a Si dangling bond (backed by two C and one N) near the interface of nitrided SiO2 on 4H-SiC(11-20), 0.6 Å into the 4H-SiC from interface 1, total charge 0, reaction: Si-F + H2O → Si-OH + HF by HSE06 (remark: one path at one site in one model; an end point may not be fully relaxed; the path dips below its start; the reactants have a lower arrangement; not checked against measurements) => initial-state energy relative to the isolated neutral passivated site and gas-phase H2O 0.59 eV
a Si dangling bond (backed by two N and one O) near the interface of Si2N2O on Si(001), 3.4 Å into the amorphous Si2N2O from interface 2, total charge 0, reaction: Si-F + H2O → Si-OH + HF by r2SCAN (remark: one path at one site in one model; not checked against measurements) => initial-state energy relative to the isolated neutral passivated site and gas-phase H2O 0.30 eV, E(TS) w.r.t. isolated passivated site (q = 0) + gas-phase H2O 1.79 eV